compound, functional, intramolecular C–C bond length of the adsorbed species [Å]
Ru(CH3NC(CH3)NCH2) adsorbed on Ru/Si-terminated CsCl-type RuSi(110), rev-vdW-DF2, 1.51